Computed values

1. (101) YB2C2 surface (I4/mcm), 8.5 Å thick layer: WC (remark: doubtful: it includes the strain energy of another functional's geometry) γ_surf 2.02 J/m^2
2. (11-20) Mg8Ag6Sn surface (R-3), 8.0 Å thick layer: MACE-MPA-0 (machine-learned potential) γ_surf 0.68 J/m^2
3. Ir3Ga2Al (P4/mmm), (110) surface, 8.5 Å film: DFT-HSE06 (remark: doubtful: it includes the strain energy of another functional's geometry) γ_surf 1.65 J/m^2
4. TlInF3 (C2/m), (110) surface, 8.4 Å film: r2SCAN+SOC (remark: doubtful: it includes the strain energy of another functional's geometry) γ_surf 0.24 J/m^2
5. (11-20) BaAu3Si surface (R3m), 16.9 Å thick layer: PET-OMAD-S (machine-learned potential) (remark: doubtful: the cells may differ in a second way, such as a distortion that only some of them made, so their differences needn't come from the stated change) γ_surf 0.79 J/m^2
6. (110) Y8FeGa2 surface (C2/m), 9.5 Å thick layer: DFT-HSE06 (remark: doubtful: it includes the strain energy of another functional's geometry) γ_surf 1.04 J/m^2
7. (10-10) Mg3Sc3Pd2Au surface (P-62m), 18.7 Å thick layer: DFT-HSE06 (remark: doubtful: it includes the strain energy of another functional's geometry) γ_surf 1.21 J/m^2
8. (100) GaAl2As3 surface (Pmn2_1), 8.0 Å thick layer: DFT-PBEsol γ_surf 0.76 J/m^2
9. (001) NaCl-type SnSe surface, 14.9 Å thick layer: DFT-r2SCAN γ_surf 0.19 J/m^2
10. (010) CaMgCu surface (P2_1/c), 8.5 Å thick layer: DFT-HSE06 (remark: doubtful: it includes the strain energy of another functional's geometry) γ_surf 0.72 J/m^2
11. (001) Au5Ag6Zn surface (Immm), 6.0 Å thick layer: DFT-PBEsol γ_surf 1.15 J/m^2
12. (101) TiZn surface (P4/mmm), 4.5 Å thick layer: DFT (LDA) (remark: doubtful: it includes the strain energy of another functional's geometry) γ_surf 2.00 J/m^2